Compound & Symmetry & System & Functional & Work function Φ [eV] \\
\hline
Cu2RuTa & I4/mmm, tetragonal & (100) slab, thickness t = 7.3 Å & PBEsol & 4.66 \\